First-principles data

Calculations on the point defect Sb$_{\mathrm{Se}}$ (3-fold site) in V$_{2}$Se$_{3}$ (P2$_{1}$/m, #11) (1 in 18) with rMS-RPBEl (remark: doubtful: it includes the strain energy of another functional's geometry) yield a substitution energy of 1.60 eV.
With r2SCAN+rVV10, we obtain for the (110) surface of Pd4AgO8 (C2/m) (15.6 Å film) a work function of 6.57 eV.
With PET-MAD-S 1.6 (machine-learned potential), we obtain for the (11-20) surface of YPd2ZnGa2 (P-3m1) (8.5 Å film) a surface energy of 1.38 J/m2.
Calculations on the (11-20) surface of SrCaAu2Zn2 (P-3m1) (4.5 Å film) with r2SCAN+SOC (remark: doubtful: it includes the strain energy of another functional's geometry) yield a surface energy of 0.83 J/m2.